1. Ba2PdHgO4 (P4/mmm, No. 123): SevenNet-0 (machine-learned potential) C11 119.2 GPa, C12 41.96 GPa, C13 27.23 GPa, C33 108.5 GPa, C44 -2.09 GPa
2. AgMg2GaSe4 (Pmn21, No. 31), (010) biaxial strain, ε = +2.4%: HSE06@PBE calculated E_gap 2.29 eV